First-principles data

Calculations on an adlayer of CO on Rh(111) (1.01 nm² cell) with r2SCAN+rVV10//rev-vdW-DF2 (remark: lies above a mixture of thinner and denser layers in rev-vdW-DF2; the slab's lower magnetic state isn't used) yield a ΔE_ads per adsorbate (mean, 13.9 nm^-2, negative = exothermic) of -1.80 eV.

Calculations on CO adsorbed on Mo(321) (1.11 nm² cell) with optB88-vdW//rev-vdW-DF2 yield a ΔE_ads per adsorbate (mean, 16.2 nm^-2, negative = exothermic) of -1.49 eV.

Calculations on an adsorbed 1,5-COD layer on Pt(111) (1.29 nm² cell, cod: 1,5-cyclooctadiene) with optB88-vdW//rev-vdW-DF2 (remark: not checked against measurements) yield a ΔE_ads per adsorbate (mean, 0.8 nm^-2, negative = exothermic) of -2.18 eV, a ΔE_ads per adsorbate (mean, 1.6 nm^-2, negative = exothermic) of -1.98 eV, a ΔE_ads per adsorbate (mean, 2.3 nm^-2, negative = exothermic) of -1.93 eV and a ΔE_ads per adsorbate (mean, 3.1 nm^-2, negative = exothermic) of -1.91 eV.

With r2SCAN+rVV10//rev-vdW-DF2, we obtain for an adlayer of iPr-dad on Al/Co-terminated CoAl(110) (1.6 nm² cell, iPr-dad: 1,4-diisopropyl-1,4-diazabutadiene) (remark: not checked against measurements; a forced packing, past saturation; the energy of spin polarization is rev-vdW-DF2's; the slab's lower magnetic state isn't used) a ΔE_ads per adsorbate (mean, 2.5 nm^-2, negative = exothermic) of -2.25 eV.

Calculations on an adlayer of CH3 on Al-terminated θ-CuAl2(001) (1.46 nm² cell) with rev-vdW-DF2 (remark: not checked against measurements; at best metastable in rev-vdW-DF2; may be far too high, as forms that rebuild the surface were set aside) yield a ΔE_ads per adsorbate (mean, 10.9 nm^-2, negative = exothermic) of -1.79 eV.

With RPBE//rev-vdW-DF2, we obtain for an adlayer of chd on Ru(10-15) (1.35 nm² cell, chd: 1,3-cyclohexadiene) (remark: not checked against measurements) a ΔE_ads per adsorbate (mean, 0.7 nm^-2, negative = exothermic) of -1.60 eV, a ΔE_ads per adsorbate (mean, 1.5 nm^-2, negative = exothermic) of -1.40 eV and a ΔE_ads per adsorbate (mean, 3.0 nm^-2, negative = exothermic) of -0.68 eV.

Calculations on the NO adlayer on the Si/Ti-terminated C54-TiSi2(131) surface (a < b < c) (1.11 nm² cell) with r2SCAN+rVV10//rev-vdW-DF2 (remark: not checked against measurements) yield a ΔE_ads per adsorbate (mean, 0.9 nm^-2, negative = exothermic) of -3.80 eV, a ΔE_ads per adsorbate (mean, 3.6 nm^-2, negative = exothermic) of -3.41 eV, a ΔE_ads per adsorbate (mean, 5.4 nm^-2, negative = exothermic) of -3.02 eV and a ΔE_ads per adsorbate (mean, 10.9 nm^-2, negative = exothermic) of -2.26 eV.

With optB88-vdW//rev-vdW-DF2, we obtain for an adlayer of C2H4 on Si-terminated IrSi(011) (axes b < a < c) (1.57 nm² cell) (remark: not checked against measurements; lies above a mixture of thinner and denser layers in rev-vdW-DF2) a ΔE_ads per adsorbate (mean, 1.9 nm^-2, negative = exothermic) of -1.13 eV, a ΔE_ads per adsorbate (mean, 2.5 nm^-2, negative = exothermic) of -1.16 eV and a ΔE_ads per adsorbate (mean, 3.8 nm^-2, negative = exothermic) of -1.15 eV.

Calculations on the NO adlayer on the Si-terminated (10-11) surface of hexagonal MoSi2 (1.07 nm² cell) with optB88-vdW//rev-vdW-DF2 (remark: not checked against measurements; the surface itself rearranges; at best metastable in rev-vdW-DF2) yield a ΔE_ads per adsorbate (mean, 4.7 nm^-2, negative = exothermic) of -2.35 eV, a ΔE_ads per adsorbate (mean, 6.6 nm^-2, negative = exothermic) of -2.12 eV, a ΔE_ads per adsorbate (mean, 7.5 nm^-2, negative = exothermic) of -1.99 eV and a ΔE_ads per adsorbate (mean, 9.4 nm^-2, negative = exothermic) of -1.88 eV.

Calculations on surface-bound CO on the mixed Ni/Si-terminated (111) plane of NiSi (1.16 nm² cell) with r2SCAN+rVV10//rev-vdW-DF2 (remark: not checked against measurements) yield a ΔE_ads per adsorbate (mean, 0.9 nm^-2, negative = exothermic) of -1.31 eV, a ΔE_ads per adsorbate (mean, 3.5 nm^-2, negative = exothermic) of -1.44 eV, a ΔE_ads per adsorbate (mean, 5.2 nm^-2, negative = exothermic) of -1.43 eV, a ΔE_ads per adsorbate (mean, 6.9 nm^-2, negative = exothermic) of -1.23 eV, a ΔE_ads per adsorbate (mean, 8.6 nm^-2, negative = exothermic) of -1.10 eV and a ΔE_ads per adsorbate (mean, 10.4 nm^-2, negative = exothermic) of -0.95 eV.

With RPBE//rev-vdW-DF2, we obtain for NO adsorbed on Ir(111) (1.03 nm² cell) a ΔE_ads per adsorbate (mean, 15.5 nm^-2, negative = exothermic) of -0.84 eV.

Calculations on NH3 adsorbed on Ru/Si-terminated CsCl-type RuSi(110) (0.97 nm² cell) with optB88-vdW//rev-vdW-DF2 (remark: not checked against measurements) yield a ΔE_ads per adsorbate (mean, 8.2 nm^-2, negative = exothermic) of -0.42 eV.